Compound  Symmetry  System  Method  Remark  Result
In₂Sc₃Mg  P3̄m1, No. 164  -  DFT (PBEsol)  -  density of states within about 0.4 eV of the Fermi level 0.738 states/eV per atom; shear modulus (Hill average) 30.31 GPa; Young's modulus (Hill average) 79.25 GPa; elastic constant C11 141.3 GPa; elastic constant C12 43.15 GPa; elastic constant C13 21.87 GPa
AlCo₂Zr₂  Immm, No. 71  neutral V_Zr, 30 atoms per supercell  r2SCAN meta-GGA  -  density of states within about 0.4 eV of the Fermi level 0.812 states/eV per atom
Al₂Ta₄CN  P3̄m1, No. 164  O_N, 1/4 substitution  DFT (PBEsol)  -  density of states within about 0.4 eV of the Fermi level 0.352 states/eV per atom
B2 PdAl  Pm-3m  Ti substituting for Al, 1 in 16  DFT (PBEsol)  -  density of states within about 0.4 eV of the Fermi level 0.422 states/eV per atom
Ba2LaPd4Sn3  P-4m2  neutral Pd vacancy (site 2 of 3), 30-atom cell  HSE06 hybrid DFT  -  density of states within about 0.4 eV of the Fermi level 0.497 states/eV per atom
AlIn₃N₂As₂  Pm, No. 6  neutral As_Al (4-fold site), 32 atoms per supercell  r2SCAN+SOC  -  density of states within about 0.4 eV of the Fermi level 0.078 states/eV per atom
ReNbS₄  P1̄, No. 2  niobium-site vanadium, 1/6 substitution  rVV10  doubtful: the cells may differ in a second way, such as a distortion that only some of them made, so their differences needn't come from the stated change  density of states within about 0.4 eV of the Fermi level 0.376 states/eV per atom
Pt₂WMg  P4/mmm, No. 123  neutral V_Pt, 32 atoms per supercell  MS0  -  density of states within about 0.4 eV of the Fermi level 0.471 states/eV per atom
ZrWN2  P-6  Hf substituting for Zr (3-fold site), 16.7% Hf  TPSS  -  density of states within about 0.4 eV of the Fermi level 0.167 states/eV per atom
V₁₅ZrC₈S₈  P3m1, No. 156  -  OFR2  -  density of states within about 0.4 eV of the Fermi level 0.705 states/eV per atom
La2PdPtPAsO2  Pmm2  -  HSE06 hybrid DFT  -  density of states within about 0.4 eV of the Fermi level 0.271 states/eV per atom
Ga₂VO₄  Imma, No. 74  -  AM05  -  density of states within about 0.4 eV of the Fermi level 0.368 states/eV per atom; largest spin moment on one atom 2.256 μB